| Crystal | Symmetry | Case | Functional | Remark | Result |
|---|---|---|---|---|---|
| N₂H₄(ads) → NH₂NH(ads) + H(ads) on Rh(111) at a PF₃ precoverage of 3.0 nm⁻² | - | surface cell area 1.01 nm² | rev-vdW-DF2 | not checked against measurements | surface reaction energy ΔE, each adsorbate in its own cell -0.28 eV |
| AlMo₃ | #223 | vacancy-mediated Ge diffusion, initial configuration Ge on Mo site plus V(Mo), ground-state pair has Ge shifted to the Al site | r2SCAN | - | q_Bader(Ge) at the transition state -0.76 e; magnetic moment of Ge at the transition state 0 μ_B; V_rel (saddle point) -1.2 Å³; nearest germanium-molybdenum distance at the transition state 2.48 Å; nearest germanium-aluminum distance at the transition state 3.15 Å |
| indium zinc oxide (amorphous, 1 In per 2 Zn) | - | Zn atom (bonded to 4 O at 1.99 to 2.04 Å) (the lower in coupling of 2 such), pristine, quenched model 5 | r²SCAN with semicore states | such values missed their lab check; a learned potential made the glass; the sign means little, as η is near 1 | ⁶⁷Zn quadrupole coupling constant (C_Q) -17.9 MHz |
| F adsorbed on clean ZrN(100), coverage 14.3 nm⁻² | - | 0.84 nm² surface cell | RPBE//r²SCAN+rVV10 | a rebuilt layer, which a real surface needn't reach; the slab may be too thin | surface work function 5.71 eV; work function change relative to the unmodified surface 3.59 eV |
| otherwise H-covered diamond(110) | - | reaction H(g) + CH3* → CH2* + H2(g) (abstraction by a radical) at a surface C atom, a neighbouring C bears H, 1.07 nm² cell | transition-state theory on RPBE//r²SCAN+rVV10 | r2SCAN+rVV10 missed its lab check on barriers | log₁₀ of the rate of crossing the barrier from the gas, per free site, in s⁻¹, at p = 1 Torr and T = 700 °C 4.4; log₁₀ of the rate of crossing the barrier from the gas, per free site, in s⁻¹, at p = 1 Torr and T = 900 °C 4.5; log₁₀ of the rate of crossing the barrier from the gas, per free site, in s⁻¹, at p = 1 Torr and T = 1100 °C 4.6 |
| reaction Hf(N(CH3)2)2(NH2)(Cp)* → Hf(N(CH3)2)(NH2)(Cp)* + N(CH3)2* on Hf/N-terminated HfN(100) | - | - | harmonic transition-state theory on RPBE//rev-vdW-DF2 | - | log10 of the forward rate constant in s⁻¹ at 200 °C 8.6; log10 of the forward rate constant in s⁻¹ at 300 °C 9.4; log10 of the forward rate constant in s⁻¹ at 400 °C 10.1; log10 of the reverse rate constant in s⁻¹ at 300 °C, per site at unit coverages -0.6 |
| aqueous etching of the Si–O linkage of the cluster Si(OH)₃-OB(OH)₂, modelling borosilicate glass, by HF₂⁻ and NH₄⁺ | - | associative mechanism, 3 additional explicit waters, preformed etchant complex at 1 mol/L | LC-ωPBE-D3(BJ)/SMD//B3LYP-D4 | this method missed its lab check | ΔG‡ at 25 °C (maximum rise in G from the reactants or any prior minimum) 43.6 kJ mol⁻¹; log₁₀(k_TST/s⁻¹) per bond (25 °C, [preassociated etchant] = 1 M) 5.2 |
| Cl adatom on Zn(0001) | - | - | r²SCAN+rVV10 | this method missed its lab check on barriers | minimum activation energy for surface diffusion by hopping 0.053 eV |
| (0001) surface of AlN, three quarters of its topmost aluminum atoms capped by NH₂ and the remainder by NH₃, after exchanging 9.0 NH₂ per square nanometer for bromine | - | 1.00 nm² surface cell | r²SCAN+rVV10 | a rebuilt layer, which a real surface needn't reach; the polar slab has an unscreened field | vacuum level shift relative to the unmodified surface, referenced to the electrostatic potential deep in the slab 3.19 eV |
| F-terminated monoclinic HfO₂(001) (7.6 bridging F/nm²) | - | intact adsorbed H2S, adsorbed at a surface density of 0.95 × 10¹⁴ per cm² | r²SCAN on r²SCAN+rVV10 geometries | one of several forms of this termination; the surface is metastable, as it has a lower form | vacuum-level shift upon adsorption (vs. the adsorbate-free surface) -0.36 eV |
| O_i in a-In-Ga-O (In:Ga = 2:1) | - | at a site where it rests at charge 0 as a peroxide ion, with O bonded to Ga at 2.14 Å, In at 2.24 Å, In at 2.44 Å, and O bonded to Ga at 2.05 Å, In at 2.23 Å, In at 2.40 Å, In at 2.63 Å | HISS | a learned potential made the glass; not checked against measurements, and a related check on crystals missed; a single hole may be bound too weakly; one site in one model; a lower form of another sort isn't counted | effective correlation energy U_eff -0.55 eV |
| amorphous phase of In-Ga-Zn-O with 3:2:1 cation stoichiometry | - | O atom (bonded to 3 Ga; 3.90 Å from the defect) at interstitial H (charge +1; as a hydroxyl; nearest metals Ga at 2.4 Å, Zn at 2.7 Å, In at 2.7 Å, Ga at 2.8 Å and In at 3.2 Å) | LAK on r²SCAN geometries | such values missed their lab check; a learned potential made the glass | ¹⁷O quadrupole coupling constant (C_Q) 4.62 MHz |